DFT results

β-Si3N4(0001) with 6.0 F and 6.0 NH per nm², after replacing 4.0 N per nm² by 3 F each, 1.50 nm² cell by r²SCAN+rVV10 (remark: a rebuilt layer, which a real surface needn't reach) → vacuum-referenced VBM of the slab's upper half -7.53 eV, CBM of the slab's upper half vs. vacuum -2.02 eV
the gas-phase reaction MnBr → Mn + Br by a collision-limit estimate on ωB97M(2)//PBE0-D3(BJ) (remark: not checked against measurements) → log10 of an upper bound on the high-pressure rate constant in s⁻¹ at 200 °C -18.2, log10 of an upper bound on the high-pressure rate constant in s⁻¹ at 300 °C -12.6, log10 of an upper bound on the high-pressure rate constant in s⁻¹ at 400 °C -8.6
a-In–Ga–Zn–O with cation ratio In:Ga:Zn = 1:1:4, Zn atom (bonded to 4 O; to 5 O without the defect; 2.39 Å from the defect) at an O vacancy (charge +2; the missing O was bonded to 2 In and 2 Zn; nearest metals Zn at 2.4 Å, In at 2.4 Å, In at 2.4 Å, Zn at 2.9 Å and Zn at 3.4 Å) by DFT-r2SCAN (remark: not checked against measurements; a learned potential made the glass; without the cell's charged background, about 0.2 eV higher per unit of positive charge; with the core hole its sign may differ) → initial-state Zn 1s core-level binding energy shift relative to the Zn average in the defect-free film 0.18 eV, change in the atom's initial-state Zn 1s binding energy on introducing the defect 0.50 eV
a-InGaZnO4 model prepared by cooling at 3 K/ps, random atom, defect-free by r²SCAN ΔSCF (remark: not checked against measurements; a learned potential made the glass) → mean shift in Ga 2p core-electron binding energy (ΔCEBE) across 14 sites, measured from the gallium average in the defect-free film -0.10 eV, Ga 2p binding energy minus its mean over Ga atoms in the defect-free film, lowest of 14 sites -0.54 eV, Ga 2p binding energy minus its mean over Ga atoms in the defect-free film, highest of 14 sites 0.39 eV, 1-standard-deviation spread of the Ga 2p XPS chemical shift over 14 sites 0.26 eV, ΔE_B(Ga 2p) relative to the Ga average in the defect-free film (mean of the 11 sites coordinated to 4 O) -0.15 eV, ΔE_B(Ga 2p) relative to the Ga average in the defect-free film (mean of the 3 sites coordinated to 5 O) 0.10 eV
single O atom on freestanding graphene with one C monovacancy by RPBE-D3(0) on r²SCAN+rVV10 geometries (remark: r2SCAN+rVV10 missed the one such barrier measured; the top is no saddle, but the path's highest minimum; only between two bound sites, not for getting free; leaving the opening costs more; partly strain, at r2SCAN+rVV10's lattice constant) → activation barrier for migration from the landing site through the 2D layer 0.00 eV
wurtzite GaN doped with 25% Sc on the cation sites, (0001) film at -3% biaxial strain, one quasi-random Ga36Sc12N48 cell by r²SCAN+rVV10 → mean in-plane Born effective charge of Ga (plane normal to c) 2.64 e, mean Z*_∥(Ga), parallel to c 2.78 e, mean in-plane Born effective charge of Sc (plane normal to c) 3.08 e, mean Z*_∥(Sc), parallel to c 3.18 e, mean in-plane Born effective charge of N (plane normal to c) -2.75 e, mean Z*_∥(N), parallel to c -2.88 e
LaMg3 in Fm-3m, r2SCAN structure by DFT-HSE06 → ρλ at constant λ 17.5 ×10⁻¹⁶ Ω m²
Si(110) surface with its remaining dangling bonds terminated by H, reaction CH3* + H* → CH4(g) (recombinative desorption) at two bonded surface atoms (Si-CH3 and Si-H), 1.25 nm² cell by RPBE//r²SCAN+rVV10 (remark: r2SCAN+rVV10 missed its lab check on barriers) → activation barrier from the start of the path 2.87 eV, energy barrier of the reverse surface reaction, from adsorbed products 1.37 eV
dissociative electron capture by NiF(OH) in the gas phase giving NiF + OH⁻ by PBE0-D3(BJ)//ωB97X-D3(BJ) (remark: not checked against measurements) → thermodynamic energy threshold E_thr at 0 K 2.57 eV
an isolated pair of neutral Sc and Zn atoms, lowest electronic state found, head-on collision, by centre-of-mass energy by scalar-relativistic PBE0 (remark: not checked against measurements) → r_min at 1000 eV 0.518 Å, r_min at 3000 eV 0.3535 Å
gas-phase dissociative electron attachment e⁻ + AlMeI2 → AlI2 + CH3⁻ by r²SCAN-D4//ωB97X-D3(BJ) (remark: not checked against measurements) → thermodynamic energy threshold E_thr at 0 K 3.25 eV
the gas-phase dissociation CH2Ph⁻ → Ph + CH2⁻, parent molecule: benzyl radical by ωB97M-V//ωB97X-D3(BJ) (remark: not checked against measurements) → 0 K dissociation energy 5.52 eV
pair of neutral Li and Ba atoms in vacuum, lowest electronic state found, relative to the separate atoms by scalar-relativistic ωB97M-V (remark: not checked against measurements) → V(r = 0.8 Å) 99.46 eV, V(r = 0.9 Å) 67.79 eV, V(r = 1 Å) 47.71 eV, V(r = 1.1 Å) 34.12 eV, V(r = 1.2 Å) 24.50 eV, V(r = 1.3 Å) 17.59 eV
SnAuMgLi in F-43m, r2SCAN structure by r²SCAN + spin-orbit coupling (remark: the lattice has imaginary phonons at 295 K in one or more functionals) → areal ballistic conductance for transport normal to the (001) plane 0.213 ×10¹⁵ S/m², areal ballistic conductance for transport normal to the (110) plane 0.218 ×10¹⁵ S/m², areal ballistic conductance for transport normal to the (111) plane 0.223 ×10¹⁵ S/m²
the reaction SiBr2I* → SiBrI* + Br* on Si-terminated hexagonal MoSi2(10-11) by harmonic transition-state theory on rev-vdW-DF2 (remark: this method missed its lab check on barriers; the surface itself rearranges) → log10 of the forward rate constant in s⁻¹ at 200 °C 9.4, log10 of the forward rate constant in s⁻¹ at 300 °C 10.0, log10 of the forward rate constant in s⁻¹ at 400 °C 10.4, log10 of the reverse rate coefficient in s⁻¹ per surface site at 300 °C, for unit coverages of the reacting species 2.8
amorphous HfO2 film surface with an areal OH density of 6.7/nm², MoCl5 adsorbed on a full inhibitor layer of (dimethylamino)trimethylsilane (bound by SiMe3(NMe2) + H* → SiC3H9* + C2H7N; 2.5 per nm²), less one molecule per cell,, 1.19 nm² cell by transition-state theory on optB88-vdW//r²SCAN+rVV10 (remark: not checked against measurements; one patch of a glass that a learned potential made; with estimated vibrations) → Arrhenius activation energy of molecular desorption at 400 °C 2.03 eV, common logarithm of k_des in s⁻¹ for the molecularly adsorbed species leaving intact at 250 °C -0.5, common logarithm of k_des in s⁻¹ for the molecularly adsorbed species leaving intact at 400 °C 3.8, common logarithm of k_des in s⁻¹ for the molecularly adsorbed species leaving intact at 550 °C 6.6
Ag on Re(0001) in pseudomorphic registry by rev-vdW-DF2 (remark: the same calculation in r2SCAN+rVV10 missed its lab check on wetting) → ΔE_f (ML 1) per atom vs. unstrained bulk metal, negative for wetting -0.27 eV, incremental formation energy per atom of layer 2 vs. unstrained bulk metal 0.00 eV, incremental formation energy per atom of layer 3 vs. unstrained bulk metal 0.03 eV, surface energy change Δγ at 1 ML, with the film metal referenced to its bulk -0.64 J/m², binding energy per atom of the first monolayer relative to free atoms (positive = bound) 3.03 eV, energy cost per atom of placing the first monolayer in the second layer, with the substrate's top layer above it 1.65 eV
Ru(0001), with a quarter layer of O in hcp hollows (2×2), C atom (bonded to 3 H and N; one of 8 alike) of intact adsorbed Mo(NMe2)4, coverage 0.99 per nm² by RPBE ΔSCF on r²SCAN+rVV10 geometries (remark: its lab check passed, but had no case like this; partly dissociated, with a bond stretched by over 18%) → binding energy of the C 1s photoemission line (zero at the Fermi level, calibrated using one measured line) 284.93 eV
Ce:ZrO2 in the antipolar Pbca phase, 6.25 cation% Ce, clamped to the polar phase's (111) plane at 0% biaxial strain, in its own lowest orientation, one quasi-random Zr30Ce2O64 cell by DFT (LDA) (remark: not checked against measurements) → minimum pseudocubic lattice parameter 5.029 Å, intermediate pseudocubic lattice constant 5.055 Å, maximum pseudocubic lattice parameter 5.224 Å
surface reaction NO* ⟶ N* + O* on the N/Ti-terminated TiN(100) slab by harmonic transition-state theory on RPBE//rev-vdW-DF2 → log10 of the forward rate constant in s⁻¹ at 200 °C 3.2, log10 of the forward rate constant in s⁻¹ at 300 °C 4.9, log10 of the forward rate constant in s⁻¹ at 400 °C 6.1, log10 of the reverse rate coefficient in s⁻¹ per surface site at 300 °C, for unit coverages of the reacting species -5.8
amorphous SiO2 film surface with an areal OH density of 4.1/nm², reaction [C2H3O2]* + Ru(dmpd)2 → dmpd* + [C2H3O2]Ru(dmpd) (Ru(dmpd)2 = bis(2,4-dimethylpentadienyl)ruthenium) at a full inhibitor layer of acetic acid (bound by AcOH + OH* → C2H3O2* + H2O; 3.4 per nm²), less one molecule per cell,, 1.45 nm² cell by optB88-vdW//r²SCAN+rVV10 (remark: not checked against measurements; a spectator ligand has slipped on or left its metal; one patch of a glass that a learned potential made; the slab has a lower form) → reaction energy to the adsorbed products, relative to the separated reactants 0.25 eV
alpha-Al2O3 in R-3c, Sb on Al's site, charge +1, spin 1/2, about C3 symmetry, nucleus: Al with 6 O at 1.83 to 2.00 Å, 3.47 Å from the atom with the most spin, mean of 3 alike by PBEsol on HSE06 geometries (remark: this charge is never the stable one) → ²⁷Al nuclear quadrupole coupling constant (NQCC) -3.25 MHz, ∫(ρ↑ − ρ↓) dV over the atom's Voronoi cell 0.001 electrons
aqueous [Ru(HO2)(OH)(H2O)4]⁺, octahedral, doublet, ligand bound by 1 O, protonated at O; ligand, in any protonation state: peroxide by ωB97M-V/SMD//B3LYP-D4 with no outer waters → highest occupied molecular orbital (HOMO) energy -8.974 eV, ε_LUMO (orbital may be diffuse) -0.064 eV, continuum solvation free energy ΔG_solv -394.0 kJ/mol, dipole moment about the center of mass 10.50 D
wz-GaN:Ca,Hf with 8.33% Ca and 8.33% Hf as percentages of all cation sites, (0001) film at +2% biaxial strain, one quasi-random Ga40Ca4Hf4N48 cell, single domain by DFT-r2SCAN (remark: not checked against measurements) → 33 component of the piezoelectric stress tensor e 1.43 C/m², 31 component of the piezoelectric stress tensor e -0.26 C/m², 15 component of the piezoelectric stress tensor e -0.17 C/m², e31,f -0.79 C/m²